DFT results

When orthorhombic Sc2CoNi5B4 (Cmmm, No. 65) is calculated with r2SCAN meta-GGA, the average distance between Ni and its 4 nearest neighbours is 2.074 Å.

We ran GGA-PBEsol on orthorhombic Y2MnNi3Ge4 (C222, No. 21) and found that its average distance between Ni and its 4 nearest neighbours is 2.331 Å.

We ran r2SCAN meta-GGA on orthorhombic Sc2Ni5RhB4 (Cmmm, No. 65) and found that its average distance between Ni and its 4 nearest neighbours is 2.079 Å.